[vdW-DF] cubic sodium sulfide, +2% biaxial strain in the (001) plane, other dimensions held: total energy per atom referenced to zero strain = 3.882 meV per atom, ⟨σ∥⟩ (tension positive) = 1.213 GPa
[LDA] orthorhombic silicon disulfide, +2.4% biaxial strain in the (100) plane, other dimensions held: total energy per atom referenced to zero strain = 6.891 meV per atom, ⟨σ∥⟩ (tension positive) = 1.962 GPa